Computed values

tetragonal AgCuBi (I4/mmm, tetragonal)
functional: LDA
wavenumber of the lowest-lying optical phonon at the Brillouin zone centre (negative if imaginary): 40.42 cm-1